Calculated properties

## zinc-blende gallium phosphide (F4̄3m), hafnium substituting for gallium (Hf_{Ga}), charge 0, spin 1/2, about D2 symmetry, nucleus: Ga with 4 P at 2.35 to 2.36 Å, 7.74 Å from the atom with the most spin, mean of 4 alike
HSE results
remark: the isotropic part lacks core polarization
⁶⁹Ga isotropic hyperfine coupling: 9.45 MHz
axial hyperfine coupling constant b of ⁶⁹Ga (with A∥ = a + 2b): 0.38 MHz

## SiH₂I on dmap-precovered Ni/Si-terminated NiSi(111) (1.9 dmap/nm²), 1.54 nm² cell, dmap: 1-dimethylamino-2-propoxide
r2SCAN+rVV10//rev-vdW-DF2 results
remark: the same calculation in rev-vdW-DF2 missed its lab check on clean surfaces; the layer has a lower arrangement that the search missed; the clean surface's cell may differ in width
change in E_ads with respect to the pristine surface (positive = less strongly bound): 0.03 eV